1. TiS2 (No. 122), (110) face, 9.5 Å film: PBE (remark: doubtful: it includes the strain energy of another functional's geometry) surface energy per unit area 0.02 J/m²
2. Sn2S3Se (Pm), sheet, 2 layers: PBE+D3(BJ) nearest-neighbor distance averaged over all atoms 2.604 angstrom, vertical distance between the top and bottom atoms 8.996 angstrom, average interlayer spacing 5.890 angstrom
3. LaYO3 (No. 155), (10-10) face, 6.9 Å film: WC ionization potential 4.30 eV
4. MgAl2 (Cmcm), (100) surface, 6.2 Å film: LDA (remark: doubtful) N(E) within ~0.2 eV of EF 0.535 states/eV per atom
5. NbAsP (No. 8): PBEsol N(E) within ~0.4 eV of EF 0.153 states/eV per atom
6. SrAg2Sn2 (No. 139), (100) face, 4.6 Å film: LDA (remark: doubtful) N(E) within ~0.2 eV of EF 0.718 states/eV per atom
7. Hg3Zn2CdS3Se3 (P31m): LDA (remark: doubtful: it includes the strain energy of another functional's geometry) heat of formation -0.46 eV/atom
8. Fe (No. 225), (001) face, 10.2 Å film: MACE-MPA-0 (machine-learned potential) surface energy per unit area 2.26 J/m² [experiment: Fe (Im-3m): mean surface energy = 1.95 J/m²]
9. Cd5S2Se2Te (No. 119), (100) face, 8.6 Å film: PBEsol ionization potential 5.38 eV
10. TaMoC2 (No. 187): LDA N(E) within ~0.2 eV of EF 0.491 states/eV per atom, average vF 3.745 10⁵ m/s, G_Hill 195.0 GPa, Hill-averaged Young's modulus 493.7 GPa, C11 579.9 GPa, C12 234.6 GPa
11. Zn6S5Te (P3m1), Sb substituting for Zn (site 2 of 6), 1 in 18: PBE substitution energy 2.99 eV
12. PdNiSi2 (No. 99), (110) face, 6.8 Å film: PBEsol nearest-neighbor distance averaged over all atoms 2.355 angstrom, height difference between the highest and lowest nuclei in the film 4.679 angstrom, min. internuclear distance 2.301 angstrom